First-principles data

arsenic-doped 4H-SiC (P6_3mc) containing 1.3×10²¹ cm⁻³ of substitutional As_Si (2.78% of that sublattice) (neutral dopants periodically arranged on quasi-cubic sites (4 C neighbors, symmetry 3m), undoped lattice constants from r2SCAN, SOC omitted) was studied in r2SCAN meta-GGA (remark: the same calculation in HSE06 missed its lab check; another form is close in energy, and other methods may prefer it), where its calculated band-gap change ΔEg for jellium electron doping of the pure host to the same carrier concentration equals -0.012 eV, its m*e,opt of the undoped host at matched carrier density with jellium compensation equals 0.443 mₑ and its unscreened plasma energy ħω_p of the undoped host at the same electron density in jellium equals 2.05 eV.
Within LAK on r²SCAN geometries, SnO2 (P42/mnm) with F on 1.56% of the O sites (8.6×10²⁰ cm⁻³) (periodic array of neutral dopants, at the undoped r2SCAN lattice, no spin-orbit coupling) (remark: the same calculation in HSE06 missed its lab check) is found to have a calculated band-gap change ΔEg for jellium electron doping of the pure host to the same carrier concentration of -0.001 eV, an absorption-edge blueshift for the pristine host with as many added electrons and a uniform compensating background of 1.239 eV, a m*e,opt of the undoped host at matched carrier density with jellium compensation of 0.381 mₑ and an unscreened plasma energy ħω_p of the undoped host at the same electron density in jellium of 1.77 eV.